Simulation summary

According to HSE06+D3(BJ), HfTa$_{2}$S$_{2}$Se$_{4}$ (P3m1, #156) (under biaxial strain of +4.5% in the (0001) plane, other dimensions fixed) has a density of states N(E) averaged over approximately E$_{F}$ ± 0.2 eV of 0.405 states/eV per atom. At the HSE06 hybrid DFT level, Sc$_{3}$Ru$_{2}$Zn$_{4}$ (C2/m, #12) shows a density of states N(E) averaged over approximately E$_{F}$ ± 0.2 eV of 0.310 states/eV per atom.